Computed values

4H-CSi (space group No. 186), (Be_Si–B_C) defect complex, 4H polytype, charge -2, spin 1/2, on the hexagonal site of Si and the quasi-cubic site of C, about Cs symmetry, nucleus: C with 3 Si at 1.84 Å and 1 Be at 1.85 Å, 3.13 Å from the atom with the most spin by HSE06 -> isotropic ¹³C hyperfine coupling a 12.3 MHz, axial ¹³C hyperfine coupling b (A∥ = a + 2b) 2.87 MHz, net spin on the atom (in its Voronoi cell) 0.026 electrons, net s spin on the atom (in its PAW sphere) 0.002 electrons, net p spin on the atom (in its PAW sphere) 0.013 electrons